Compound; Symmetry; Method; Remark; Lattice constant a [Å]; Lattice constant b [Å]; Lattice constant c [Å]
Cr3Au5; Cmmm; r2SCAN; not the ground state; 7.402; 8.511; 4.334